{"compound": "Si impurity in a Σ7 [1̄11](321) symmetric tilt boundary of FCC Cu", "system": "1.05 solute atoms per nm²", "method": "PBEsol", "remark": "the same calculation in r2SCAN missed its lab check", "segregation energy at the most stable site, relative to the most stable site in bulk Cu (negative = bound) [eV]": -0.39}
{"compound": "Co diffusion along the coincidence interface between Cu (111) and the O-terminated (0001) face of α-quartz SiO₂", "system": "matched at 4:1 surface cells, rotated by 0°, SiO2 strained by 2.8% and 2.8%", "method": "PBEsol", "remark": "the same calculation in r2SCAN missed its lab check; an idealized interface", "E_segr vs the solute in its ground-state site in bulk Cu (<0 = bound) [eV]": -0.03}
{"compound": "interphase-boundary diffusion of F along coincidence-matched Cu(111)/β-Si₃N₄(0001)", "system": "matched at 9:1 surface cells, rotated by 0°, Si3N4 strained by -0.3% and -0.3%", "method": "RPBE", "remark": "the same calculation in r2SCAN missed its lab check; an idealized interface", "E_segr vs the solute in its ground-state site in bulk Cu (<0 = bound) [eV]": -2.54}
{"compound": "Mg diffusion along the coincidence interface of Cu(111) with C-terminated 3C-SiC(-1-1-1)", "system": "matched at 13:9 surface cells, rotated by 13.9°, SiC strained by -1.4% and -1.4%", "method": "PBEsol", "remark": "the same calculation in r2SCAN missed its lab check; an idealized interface", "E_segr vs the solute in its ground-state site in bulk Cu (<0 = bound) [eV]": -0.97}